{"compound": "reconstructed amorphous SiO₂ with free OH, plus 2.8 HCl per nm²", "system": "recoil ejection of H2O from the surface, H₂O with no covalent bonds to the surface and its O 0.83 Å below the highest atom, kicked as a whole along the outward normal with 1.018 eV, 1.45 nm² cell, 0 K, single trajectory", "method": "r2SCAN molecular dynamics", "remark": "may be off, as the trajectory didn't conserve energy well; a learned potential made the glass", "instantaneous restoring force experienced by the H₂O moiety at time 133.3 fs [eV/Å]": 0.14, "instantaneous restoring force experienced by the H₂O moiety at time 158.8 fs [eV/Å]": 0.08}